Compound & Symmetry & System & Method & Remark & Overall reaction energy per removed atom [eV] \\
\hline
F-covered monoclinic HfO$_2$($\bar{1}$11), 18.3 F atoms/nm² & - & reaction Hf* + 4 F* + 4 HNMe2(g) → Hf vacancy + Hf(NMe2)4(g) + 4 HF(g) at a top Hf atom (originally bonded to 6 F; already out on the surface, 6.3 Å from its lattice site), with surface reconstruction, 1.31 nm² surface cell & ωB97M-V//r2SCAN+rVV10 & r2SCAN+rVV10 missed its lab check on which materials etch; the surface has many rebuilt forms, and lower ones may exist; the surface is metastable, as it has a lower form & 7.31 \\
bulk crystalline LaCl$_3$ & P63/m & etch reaction LaCl3(s) + 3 NH3(g) → La(NH2)3(g) + 3 HCl(g) & HSE06-D3(BJ)//r2SCAN+rVV10 & only r2SCAN+rVV10 has a lab check's verdict & 8.22 \\
beta-ZrF$_4$ (100) & - & reaction Zr* + 4 F* + 4 CH3COOH(g) → Zr vacancy + Zr(CH3COO)4(g) + 4 HF(g) at a top Zr atom (originally bonded to 6 F), cell area 1.54 nm² & ωB97M-V//r2SCAN+rVV10 & r2SCAN+rVV10 missed its lab check on which materials etch & 3.82 \\